Q: What does rev-vdW-DF2 give for O absorbed interstitially just beneath the CoSi(100) surface with Co/Si termination (4 O adatoms per cell (5.1 nm⁻²), the most weakly bound one moved to its preferred site between 2.15 and 4.3 Å deep while the rest remain adsorbed)?
A: The vibrational frequency of O in the fixed host (lowest of three modes) is 467 cm⁻¹, the vibrational frequency of O in the fixed host (middle of three modes) is 582 cm⁻¹ and the vibrational frequency of O in the fixed host (highest of three modes) is 602 cm⁻¹.

Task: estimate the r2SCAN+rVV10//rev-vdW-DF2 result for the reaction cyclo[CH(SiI)CHCHCHCH]* → cyclo[CH(Si)CHCHCHCH]* + I* on Si-terminated C49-TiSi2(021) (axes a < c < b) (remark: the same calculation in rev-vdW-DF2 missed its lab check; the barrier may be too low, as DFT didn't follow the whole path).
Answer: activation barrier from the adsorbed reactant 0.49 eV